{"compound": "Ag₁₂GaSn₃", "space_group": "P4/mmm", "system": "point defect V_Ag (q = 0) (site 5 of 5), relative to the pure elements, supercell of 32 atoms", "method": "r2SCAN meta-GGA", "remark": "doubtful", "energy of formation [eV]": 0.50}
{"compound": "TiMoN(100) surface", "space_group": "P4/nmm", "system": "6.1 Å thick film", "method": "MS1", "remark": "doubtful: it includes the strain energy of another functional's geometry", "γ_surf [J m-2]": 2.91}
{"compound": "Na3Ca3AlSb4", "space_group": "P63mc", "system": "Lu substituting for Ca, 1 in 12", "method": "r2SCAN meta-GGA", "remark": "doubtful", "total magnetic moment per cell [μB]": 0.500, "maximum local spin moment [μB]": 0.106}
{"compound": "Ti₂Cr₂CN₃(11-20) surface", "space_group": "R-3m", "system": "7.4 Å thick film", "method": "HSE06 hybrid DFT", "remark": "doubtful: it includes the strain energy of another functional's geometry", "γ_surf [J m-2]": 2.94}
{"compound": "sillimanite (Al₂SiO₅)", "system": "point defect Ge_Al (6-fold site), 1/8 substitution", "method": "mBJ", "remark": "doubtful", "total magnetic moment per cell [μB]": 1, "maximum local spin moment [μB]": 0.440}
{"compound": "Ga₄Al₃P₇", "space_group": "Imm2", "system": "point defect V_P (q = 0) (site 1 of 4), 28-atom supercell", "method": "HSE06 hybrid DFT", "calculated widest gap in the density of states around E_F [eV]": 0.763, "calculated HOMO-LUMO gap [eV]": 0.000}
{"compound": "Zr3Ni2Si4", "space_group": "C2/m", "system": "neutral Zr vacancy (12-fold site), 27-atom cell", "method": "rMS-RPBEl", "density of states within about 0.4 eV of the Fermi energy [states/eV per atom]": 0.478}
{"compound": "CoNi2Zn", "space_group": "R-3m", "system": "(10-10) surface, 5.1 Å film", "method": "HSE06 hybrid DFT", "remark": "doubtful: it includes the strain energy of another functional's geometry", "γ_surf [J m-2]": 1.37}
{"compound": "SbSeCl", "space_group": "R-3m", "system": "sheet, 3 ML", "method": "HSE06+D3", "average nearest-neighbor distance ⟨d_NN⟩ [Å]": 2.790, "z_max − z_min of the atomic positions [Å]": 15.82, "mean interlayer spacing ⟨d⟩ [Å]": 6.310}
{"compound": "BaSrAs₄F₁₆", "space_group": "C2/m", "method": "rev-vdW-DF2", "remark": "doubtful", "effective mass of electrons [m_0]": 3.12}
{"compound": "BeTe (beryllium telluride)", "space_group": "F-43m", "system": "point defect Br_Te, 1/27 substitution", "method": "r2SCAN meta-GGA", "remark": "doubtful", "substitution energy E_sub [eV]": 1.58}
{"compound": "In8Sn3", "space_group": "C2/m", "system": "(100) surface, 10.2 Å film", "method": "r2SCAN meta-GGA", "density of states within about 0.2 eV of the Fermi energy [states/eV per atom]": 0.382}